revPBE run on tantalum platinum silicide TaPtSi₂ [Pmn2₁], (100)-oriented surface, 3.5 Å film finished: electronic density of states near the Fermi level (within about 0.2 eV) = 0.835 states/eV per atom
PBE+D3 run on wurtzite AlSb [P6₃mc] finished: calculated VBM–CBM gap = 1.00 eV [observed: AlSb (F-43m): band gap 1.62 eV (300 K)]